Simulation summary

Within r2SCAN+rVV10 with HSE06 band edges, a lead atom occupying an arsenic lattice site in monoclinic As2Te3 (4i lattice site, nearest-neighbour shell of 3 Te atoms, mean separation 2.67 Å) (remark: a charge may not be stable; a further charge may be stable; this method missed its lab check) is found to have a most positive thermodynamically stable charge state of 1 e and a lowest stable charge state of -1 e.
Within DFT (r2SCAN), an In atom (bonded to 4 O; 3.36 Å from the defect) at an O vacancy (charge 0; the missing O was bonded to 2 In, 1 Ga and 1 Zn; nearest metals In at 1.7 Å, Ga at 1.8 Å, Zn at 2.2 Å, In at 2.4 Å and In at 3.4 Å) in amorphous phase of In-Ga-Zn-O with 3:2:1 cation stoichiometry (remark: such values missed their lab check, which had only other elements; a learned potential made the glass; the sign means little, as η is near 1) is found to have a ¹¹⁵In quadrupole coupling C_Q (eQV_zz/h) of -238 MHz and an EFG tensor asymmetry of 0.94.
Mo on Sn's site in rutile SnO2 (P42/mnm) (in its lowest form at each charge) was studied in hybrid DFT (HSE06) (remark: not checked against measurements), where its (+/0) thermodynamic transition level above the valence band edge equals 2.68 eV, its pressure coefficient of the energy separation from the VBM up to the (+1/0) level equals 16 meV/GPa and its pressure dependence of the (+1/0) level depth below E_C, d(E_C − E_T)/dP equals 39 meV/GPa.
A zirconium atom occupying an aluminum lattice site complexed with a zirconium atom occupying an aluminum lattice site in AlN (energetically preferred configuration in each charge state) was studied in hybrid DFT (HSE06) (remark: the spin is unsure; its two charges lie on unlike sites or axes; not checked against measurements), where its thermodynamic transition level ε(+1/0) relative to the valence band maximum at a hydrostatic volumetric strain of -1.5% equals 4.018 eV, its thermodynamic transition level ε(+1/0) relative to the valence band maximum at a hydrostatic volumetric strain of +1.5% equals 4.032 eV, its thermodynamic transition level ε(+1/0) relative to the valence band maximum under -2% biaxial strain in the (001) plane equals 4.514 eV, its thermodynamic transition level ε(+1/0) relative to the valence band maximum under +2% biaxial strain in the (001) plane equals 3.626 eV, its Fermi level above E_V at which the stable charge state changes between +1 and 0, for the lowest-energy defect orientation at -1% strain under uniaxial stress along [100] equals 4.137 eV and its Fermi level above E_V at which the stable charge state changes between +1 and 0, for the lowest-energy defect orientation at +1% strain under uniaxial stress along [100] equals 3.955 eV.
Within hybrid DFT (HSE06), a gallium atom occupying a zirconium lattice site in monoclinic ZrO2 (charge +1, spin 1, about C1 symmetry, nucleus: O with 3 Zr at 2.03 to 2.18 Å, 2.89 Å from the atom with the most spin) (remark: a lower, rearranged state exists) is found to have an oxygen-17 hyperfine interaction tensor eigenvalue closest to zero of 0.00 MHz, an oxygen-17 hyperfine interaction tensor eigenvalue with the middle absolute value of 0.16 MHz, a ¹⁷O A-tensor eigenvalue of largest magnitude of -7.09 MHz and an A_iso^core(¹⁷O) of 1.92 MHz.
Within hybrid DFT (HSE06), O_i near the Al2O3/Al0.25Ga0.75N(0001) interface (5.9 Å into the Al0.25Ga0.75N from interface 1, the Ga face, (0001), of Al0.25Ga0.75N against Al2O3, bonded to 1 Al + 3 Ga at charge +2, bonded to 1 Al + 2 Ga at charge -2) (remark: one site in one model; the defect moves or rebonds away from this site; this method missed its lab check) is found to have a Fermi contact coupling of 14N at the atom carrying the most spin, charge state +2 of 14.9 MHz.
Within ωB97M-V with measured sublimation enthalpies and rev-vdW-DF2's formation energy of the solid, the reaction Ti(N(CH3)2)2Cl2(g) + 8 SiH2I2(g) → TiSi2(s) + 4 SiI4(g) + 2 CH3NCH2(g) + 2 SiH3Cl(g) + 6 H2(g) (remark: this method missed its lab check) is found to have a reaction enthalpy at 298 K of 1.73 eV.
Co (Fm-3m) (under (111)[11-2] shear, all other stress components relaxed) was studied in RPBE (remark: the same calculation in PBEsol missed its lab check; in PBEsol an instability sets in before the peak), where its ideal shear strength (first maximum of the true stress) equals 4.03 GPa.
the aqueous cleavage of the Si-O bond of Si(OH)3-OH by water (helped by F⁻) (3 further explicit waters, etchant at 1 mol/L, associative path) was studied in ωB97M-V/SMD//B3LYP-D4 (remark: this method missed its lab check), where its relative Gibbs energy of the pre-reactive complex (25 °C, separated reactants as zero) equals 6.7 kJ/mol, its Gibbs free energy of the first transition state (Si-O bond formation and 2 H transfers) relative to the separated reactants at 25 °C equals 82.4 kJ/mol, its Gibbs free energy of the first intermediate (adduct) relative to the separated reactants at 25 °C equals 59.2 kJ/mol, its relative Gibbs energy of TS2 (2 H transfers, 25 °C, separated reactants = 0) equals 74.6 kJ/mol, its relative free energy at 25 °C of the adduct formed as the second intermediate, with the sum of the isolated reactants set to zero equals 57.5 kJ/mol and its free energy of the third transition state (Si-O bond breaking) with respect to the isolated reactants at 25 °C equals 61.0 kJ/mol.
Within hybrid DFT (HSE06), Bi on W's site in WO3 (P21/c) is found to have a closest bismuth–oxygen distance, charge state -3 of 2.15 angstrom and a bismuth displacement from the lattice site in the -3 charge state of 0.09 angstrom.
an O vacancy near the o-Hf0.5Zr0.5O2(100)/a-Al2O3 interface (d = 1.3 Å from interface 1 into a-Al2O3, local coordination 3 × Al) was studied in TASK (remark: one site in one model; a metastable level in HSE06; the same calculation in HSE06 missed its lab check), where its ε(+1/0) above the valence band of orthorhombic-phase Hf0.5Zr0.5O2 equals 3.05 eV.
La-substituted Pbca ZrO2 (antipolar orthorhombic), La/(all cations) = 6.25%, compensating O vacancy site fraction = 1.56% (lattice-matched to the polar phase's (111) plane under -2% biaxial strain, own minimum-energy orientation, cation disorder from a single Zr30La2O63 SQS) was studied in r2SCAN+rVV10, where its volume per cation equals 33.54 Å3 and its mean biaxial stress (tension positive) equals -7.8 GPa.
Within rev-vdW-DF2, the transfer of one hydrogen atom from H2O* to the surface, leaving OH*, on Rh(211) initially covered with 1.7 EtCp groups/nm² (A = 1.78 nm²) is found to have a r(O···H) of the scissile bond in the transition structure of 1.36 angstrom, a rigid-slab imaginary frequency at the first-order saddle point, given as a positive number of 1274 cm-1, a Bader charge on the adsorbate in the transition state (net) of -0.29 e and a zero-point energy contribution to the forward activation barrier of -0.22 eV.
Within rev-vdW-DF2, the dissociation of adsorbed CHC(C)NH into adsorbed CHC(C)N and H on the Co/Si-terminated CoSi2(110) surface is found to have a r(N···H) of the scissile bond in the transition structure of 1.49 angstrom, a rigid-slab imaginary frequency at the first-order saddle point, given as a positive number of 1111 cm-1, a Bader charge on the adsorbate in the transition state (net) of -3.10 e and a zero-point energy contribution to the forward activation barrier of -0.17 eV.
Within r2SCAN ΔSCF on r2SCAN+rVV10 geometries, an O atom (in C4H10GaO3; bonded to 2 O) of the adsorbed product of the step O-GaEt2* + O3 → O-GaEt(OOOEt)* (earlier: GaEt3 binds at O-H and loses Et as C2H6) on silanol-terminated SiO2 (α-cristobalite, (101) face) with 4.9 single ≡Si–OH sites per nm² (surface concentration Γ = 0.61 nm⁻²) (remark: not checked against measurements; the product may have lower forms) is found to have an initial-state part of the O 1s shift (relative to O bonded to 2 O in gaseous O3) of -5.18 eV.
Within DD-r2SCAN, Zn on Si's site next to Zn on Si's site in diamond cubic Si (Fd-3m) (net spin 1 μB at charge -1 and 0 μB at charge -2) is found to have a configuration-coordinate difference ΔQ between the q = -1 and q = -2 equilibrium geometries of 0.90 amu^½ Å and a maximum atomic displacement between charge states -1 and -2 of 0.05 angstrom.